Computed values

cubic La6Mg23S (#225)
functional: r2SCAN
unscreened plasma energy of free electrons: 2.05 eV
lowest plasmon: 10.68 eV
plasmonic quality −ε1/ε2 at 633 nm: 0.84
sunlight absorbed by an opaque piece: 32 %
daylight through a 10 nm film: 27 %
mean interband ε2 from 800 to 2500 nm: 54

Ir (R-3m)
functional: r2SCAN
unscreened plasma energy of free electrons: 8.54 eV
least unscreened plasma energy over polarisations: 7.60 eV
plasmonic quality −ε1/ε2 at 633 nm: 0.50
sunlight absorbed by an opaque piece: 23 %
daylight through a 10 nm film: 10 %
width of hyperbolic range: 0.00 eV